Computed values

Compound, Symmetry, experiment, Theory, Formation energy per atom [eV atom⁻¹]
ThGeO, P4/nmm, -, r²SCAN, -2.24
MgMoO4, P-1, MgMoO4 (C2/m): formation enthalpy = -329.9 kcal/mol (298 K), r²SCAN, -2.48
GeSiSe₄, I-4, -, r2SCAN+rVV10, -0.40
KLi₂Zr₃Rh₂Pt₂Bi₃Te₂, P-4m2, -, r2SCAN+rVV10, -0.83
TlIn₂F₇, Imm2, -, r2SCAN+rVV10, -2.70
SiAs₂Se₄, P4₂/m, -, r2SCAN+rVV10, -0.26
TiTaVCo3Sn2Bi, Cm, -, r²SCAN, -0.18
BiO(AsO₄), C2/c, -, r2SCAN+rVV10, -1.06
schiavinatoite (NbBO₄), -, -, HSE, -2.67
Ti₄TaC₅, I4/m, -, r²SCAN, -0.97
BaPdPtTlIn, P4/nmm, -, r²SCAN, -0.63
Zn₆O₅F₂, I-4m2, -, r²SCAN, -1.81